Simulation summary

Task: estimate the r²SCAN result for the (100) surface of V4FeGe3 (space group I4/mcm) (9.4 Å film) (remark: doubtful).
Answer: E$_{surf}$ 2.30 J/m²

Q: What does HSE give for a substitutional iron impurity at the vanadium site (site 1 of 3) in hafnium vanadium oxide HfV$_3$O$_8$ (space group Pmmm) (1-in-9 replacement) (remark: doubtful: it includes the strain energy of another functional's geometry)?
A: The ΔE$_{sub}$ is 4.28 eV.

Task: estimate the HSE06+D3 result for the tin mercury selenide SnHgSe$_2$ (space group R3m).
Answer: computed electronic band gap 0.90 eV

Task: estimate the optB88-vdW result for the palladium platinum telluride PdPt$_{23}$Te$_{12}$ (space group Cm).
Answer: density of states within about 0.4 eV of the Fermi energy 0.460 states/eV per atom

Q: What does HSE03 give for the (001) surface plane of NbV$_2$Ga$_2$ intermetallic (space group C2/m) (slab thickness = 14.5 Å)?
A: The computed electronic band gap is 0.00 eV.

Q: What does r²SCAN give for the (100) surface plane of CoPd$_3$Ni$_4$ intermetallic (space group I4/mmm) (slab thickness = 7.4 Å)?
A: The density of states within about 0.2 eV of the Fermi energy is 1.045 states/eV per atom, the spin polarisation in the vicinity of the Fermi level is -73.79 % and the largest single-site spin moment (m$_{max}$) is 2.191 Bohr magnetons.

Task: estimate the r²SCAN result for the (100) surface of RhAg2F8 (space group C2/m) (4.8 Å film).
Answer: magnetic moment per atom 0.27 μB/atom

Task: estimate the GGA-PBEsol result for the (100) surface of Ca3Ag2Zn (space group Cmmm) (12.8 Å film).
Answer: density of states within about 0.2 eV of the Fermi energy 0.831 states/eV per atom